DFT results

Te_Se in Zr3S5Se (P1, triclinic) (1 out of 4) was studied in rVV10, where its ΔE_sub equals 0.84 eV.
AlSiO3 (P-31m) was studied in DFT-r2SCAN, where its mean atomic volume equals 11.3 Å3/atom.
Within DFT-HSE06, the (001) Ca2NF surface (Fd-3m, cubic) (4.9 Å thick film) is found to have a calculated minimum direct band gap of 1.896 eV.
Within DFT-PBEsol, the (100) facet of terbium iridium germanide (TbIr2Ge2) (P4/nmm, tetragonal) (8.3 Å thick film) is found to have an average DOS within approximately ±0.2 eV of the Fermi level of 1.747 states/eV per atom, a degree of spin polarisation around E_F of -75.09 % and a largest local magnetic moment (spin contribution) of 5.843 Bohr magnetons.
La3NiCu3 intermetallic (C2/m, monoclinic) was studied in DFT-r2SCAN, where its average DOS within approximately ±0.4 eV of the Fermi level equals 0.724 states/eV per atom.
The (001) facet of hafnium iron germanide (HfFeGe) (I4/mmm, tetragonal) (13.1 Å thick film) was studied in optB86b-vdW, where its average DOS within approximately ±0.2 eV of the Fermi level equals 0.734 states/eV per atom, its degree of spin polarisation around E_F equals 6.77 % and its largest local magnetic moment (spin contribution) equals 1.719 Bohr magnetons.
Neutral Ge_Rh in rhodium nickel germanide (Rh2NiGe) (Fm-3m, cubic) (32-atom supercell) was studied in DFT-r2SCAN, where its average DOS within approximately ±0.4 eV of the Fermi level equals 0.792 states/eV per atom, its degree of spin polarisation around E_F equals -47.90 %, its M_tot per cell equals 7.811 Bohr magnetons and its largest local magnetic moment (spin contribution) equals 0.743 Bohr magnetons.
Within rVV10, SbAsTe3 (Pnma) (remark: without LO-TO splitting) is found to have an ω_max(Γ) of 176 1/cm.